Calculated properties

S2 Te1 Ti1 (Pmn2<sub>1</sub>, orthorhombic) was studied in rVV10, where its volume per atom equals 22 Å³/atom.